V2Cr2W2Si5 (Ibam) by PBE => net magnetic moment 0.15 μB/atom
Ag1 Al4 Mn2 Ni1 (Pmmm) by LDA => net magnetic moment 0.54 μB/atom
MnMgSSe, sheet, on the lattice of MnFeSSe by LDA => net magnetic moment 1.15 μB/atom
NaCoF4 (Cmmm) by PBEsol => net magnetic moment 0.67 μB/atom